We ran SevenNet-0 (machine-learned potential) on TiGeO4 in Cmmm and found that its B0 is 191 GPa.
When PbCuPF in P4/mmm is calculated with WC, the B0 is 68 GPa.
When ordered Ga0.5Al1.5S3 in R-3 is calculated with SevenNet-l3i5 (machine-learned potential), the B0 is 70 GPa.
We ran DFT-PBE on Sc2PtPdBi2 in R3m and found that its B0 is 92 GPa.
When BaCaHf2O6 in Pm is calculated with MACE-MPA-0 (machine-learned potential) (remark: doubtful), the B0 is 142 GPa.
When Pd2CuAg in C2/m is calculated with DFT-PBE, the B0 is 140 GPa.
When ordered In0.2Ga0.8As in I-4m2 is calculated with SevenNet-l3i5 (machine-learned potential), the B0 is 57 GPa.
When Ba2ZrPbO6 in Fm-3m is calculated with optB88-vdW, the B0 is 133 GPa.
When tetragonal zirconia is calculated with DFT-PBEsol, the B0 is 191 GPa. Measurements on ZrO2 (ZrO2 type, 7-coordinated, P21/c) find a bulk modulus of 210 GPa.
When LiAg3Cl4 in C2/m is calculated with GFN1-xTB (tight binding) (remark: doubtful: it relaxed to a cell whose proportions differ from the given one's by over 8%), the B0 is 50 GPa.
When ordered MgTe0.75Se0.25 in P-43m is calculated with PET-OMat-S+D3(BJ) (machine-learned potential), the B0 is 40 GPa.
We ran SevenNet-l3i5 (machine-learned potential) on Ni2Zn2BiAs in P4mm (remark: doubtful: it relaxed to a cell whose proportions differ from the given one's by over 8%) and found that its B0 is 105 GPa.